First-principles data

Task: estimate the PBEsol result for Al3As4In2Sb (R3m) (+1.6% uniaxial strain along [11-20]).
Answer: strain energy per atom 1.688 meV/atom and applied uniaxial stress (σ > 0 for tension) 1.291 GPa

Q: What does PET-OMat-S (machine-learned potential) give for InGaAlP3 (P3m1) (-3% biaxial strain in the (0001) plane)?
A: The strain energy per atom is 20.88 meV/atom and the mean biaxial stress (tension positive) is -5.130 GPa.

Q: What does PBEsol give for In4P3As (Amm2) (+1% uniaxial strain along [001])?
A: The strain energy per atom is 0.440 meV/atom and the applied uniaxial stress (σ > 0 for tension) is 0.558 GPa.

Task: estimate the PET-OMAD-S (machine-learned potential) result for AlC2Ta3 MAX phase (-0.75% biaxial strain in the (0001) plane).
Answer: strain energy per atom 1.672 meV/atom and mean biaxial stress (tension positive) -2.773 GPa

Q: What does MACE-MPA-0 (machine-learned potential) give for Al4CoNiRu2 (Cmmm) (-3% biaxial strain in the (001) plane, other dimensions held)?
A: The strain energy per atom is 34.12 meV/atom and the mean biaxial stress (tension positive) is -15.51 GPa.

Task: estimate the SevenNet-l3i5 (machine-learned potential) result for V2CSi (R-3m) (+1.5% biaxial strain in the (0001) plane).
Answer: strain energy per atom 3.302 meV/atom and mean biaxial stress (tension positive) 3.058 GPa

Task: estimate the rigid-ion Morse (force field) result for GeO8Si3 (P3) (-0.8% uniaxial strain along [0001]).
Answer: strain energy per atom 0.639 meV/atom and applied uniaxial stress (σ > 0 for tension) -1.460 GPa

Q: What does rigid-ion Morse (force field) give for MgO (Fm-3m) (+1% uniaxial strain along [111])?
A: The strain energy per atom is 0.778 meV/atom and the applied uniaxial stress (σ > 0 for tension) is 2.630 GPa.